compound	case	method	ΔS(298 K, 1 bar) relative to separated reactants [J/(mol K)]	r(F–N) for the extra bond linking the two reactants [Å]	F-N Mayer bond order (extra bond between the reactants)	Hirshfeld charge of the first reactant fragment [e]	spin density summed over the first reactant's atoms
pre-reactive complex for the protonolysis reaction Rh(NH2)2F4 + NH3 → Rh(NH2)3F3 + HF in the gas phase	2S + 1 = 4	ωB97X-D3(BJ)	-127.7	2.18	0.25	-0.42	2.18